Computed values

trigonal BaK2S2 (No. 164), +1% uniaxial strain along [11-20] by DFT (PBEsol) => strain energy 0.277 meV per atom, σ (uniaxial, tension positive) 0.346 GPa